Calculated properties

| Crystal | Space group | Case | Functional | Remark | Result |
|---|---|---|---|---|---|
| TiSSe | - | As substituting for S in a sheet, 25% As | SCAN | - | work function 6.03 eV |
| ordered Mg0.25Zn0.75S0.5Se0.5 | P3m1, No. 156 | neutral S-site vacancy (VS) (next to 3 Mg and 1 Zn), 32-atom simulation cell, with respect to the elemental phases | SCAN | doubtful: it includes the strain energy of another functional's geometry | formation energy 4.46 eV |